BeCl8Cu5Te8 [Ibam, orthorhombic] by optB86b-vdW => volume 25.3 A^3/atom
Al3S6Y [Ibam, orthorhombic] by r2SCAN => crystallographic density D_x 2.44 g/cm3, energy above the convex hull of competing phases -4 meV/atom, crystal binding energy relative to isolated atoms 4.81 eV atom⁻¹
MoO6V2 [P21/c, monoclinic] by r2SCAN+U => crystallographic density D_x 5.20 g/cm3, energy above the convex hull of competing phases 6 meV/atom
AlMnO5Zr [Cc, monoclinic] by r2SCAN+U => formation energy -3.07 eV atom⁻¹
Au3Os7Ta20 [Amm2, orthorhombic] by r2SCAN => crystallographic density D_x 18.14 g/cm3, energy above the convex hull of competing phases 36 meV/atom, crystal binding energy relative to isolated atoms 7.84 eV atom⁻¹, DOS at the Fermi level 0.65 per eV per atom
AgCu2SbS4 [I-42m], (101) surface by r2SCAN+rVV10 => surface energy σ 0.51 J/m²
aluminum phosphate [Pnma, orthorhombic] by DD-RSH-CAM => computed DD-RSH-CAM E_g(min. direct) − E_g(fundamental) 0.07 eV
BaCo2GeO6 [I4/mmm, tetragonal] by r2SCAN+U => maximum local magnetic moment 1.75 μB, saturation magnetic polarisation J_s 0.00 T, FM stabilisation energy against the most favourable competing order -1 meV per magnetic atom
FePdPt [Cmmm, orthorhombic] by r2SCAN with spin-orbit coupling, self-consistent => self-consistent r2SCAN magnetocrystalline anisotropy constant K 3.11 MJ/m³, self-consistent r2SCAN magnetic anisotropy energy per magnetic atom 0.831 meV
Ni2O7Pb2 [Fd-3m, cubic], (111)-oriented surface by r2SCAN => surface energy σ 0.56 J/m²
Nb2SiSn2Zr3 [Cmcm, orthorhombic] by r2SCAN => magnetic moment per atom 0.09 Bohr magnetons per atom
CoGaIr2 [Fm-3m, cubic] by r2SCAN => crystallographic density D_x 15.98 g/cm3, energy above the convex hull of competing phases 33 meV/atom, crystal binding energy relative to isolated atoms 5.64 eV atom⁻¹, DOS at the Fermi level 1.02 per eV per atom
La2Sb3V5 [P4mm, tetragonal] by r2SCAN+rVV10 (remark: the magnetic order is undecided) => magnetic moment per atom 0.13 Bohr magnetons per atom
AlInNbSe5 [P-1, triclinic] by r2SCAN+rVV10 => magnetic moment per atom 0.00 Bohr magnetons per atom
Cu3MnRh4O9 [P-6m2] by r2SCAN+U => shear modulus G 49 GPa, Young's modulus 135 GPa
Mn3GeC [Cmcm] by r2SCAN => magnetic moment per atom 0.00 Bohr magnetons per atom
CuHf2Ir [Fm-3m, cubic] by r2SCAN => formation energy -0.60 eV atom⁻¹
LaNiSn [Pnma, orthorhombic] by r2SCAN => crystallographic density D_x 7.81 g/cm3, crystal binding energy relative to isolated atoms 4.60 eV atom⁻¹, DOS at the Fermi level 0.684 per eV per atom
germanium telluride [Cmcm, orthorhombic], (130)-oriented surface by r2SCAN+rVV10 => workfunction 4.24 eV; vs measured: GeTe (R3m): work function = 4.8 eV (2e+20 carriers per cm³, p-type, from Al-Al2O3-GeTe junction, tunnelling)
boron oxide [P32, trigonal] by the Bethe-Salpeter equation (on r2SCAN's bands) => BSE binding energy of the lowest singlet exciton 1.076 eV, energy of the first bright exciton relative to the lowest singlet exciton 11 meV, E(first non-dark singlet) − E(S_1) 0.000 meV, energy of the lowest singlet exciton relative to the lowest triplet 212.6 meV
U4Co4GaAl [Pmmm] by r2SCAN => shear modulus G 33 GPa, Young's modulus 92 GPa
Ba3Na2O8Pd4 [Pm, monoclinic] by r2SCAN => formation energy -1.61 eV atom⁻¹
Ba3Zn2O5 [C2] by r2SCAN => volume 17.7 A^3/atom
SiO2 [C2/m] by r2SCAN+U+rVV10 => formation energy -3.06 eV atom⁻¹; vs measured: SiO2 (phase not stated): formation enthalpy = -910.9 kJ/mol, or -3.147 eV/atom (298.15 K, solid)
TbInZrS5 [Pnma], no spin by r2SCAN+rVV10 => crystallographic density D_x 5.50 g/cm3
SiTi3 [P42/n, tetragonal] by PBEsol => crystallographic density D_x 4.50 g/cm3, energy above the convex hull of competing phases 27 meV/atom, DOS at the Fermi level 1.10 per eV per atom
calcium selenite [P21/m, monoclinic] by r2SCAN+U => magnetic moment per atom 0.00 Bohr magnetons per atom
CrTa17N9 [P1] by r2SCAN => formation energy -0.92 eV atom⁻¹
Cu2FeO7Rh3 [P63/mmc, hexagonal] by r2SCAN+U => compression modulus 198 GPa
CFe6W2 [Cmmm, orthorhombic] by r2SCAN => volume 12.0 A^3/atom
AsLa4O2 [P3, trigonal] by r2SCAN+rVV10 => crystallographic density D_x 6.65 g/cm3, energy above the convex hull of competing phases 51 meV/atom, crystal binding energy relative to isolated atoms 5.93 eV atom⁻¹, DOS at the Fermi level 0.47 per eV per atom
CoS6Sc2Sr [Pnma, orthorhombic] by r2SCAN => formation energy -1.56 eV atom⁻¹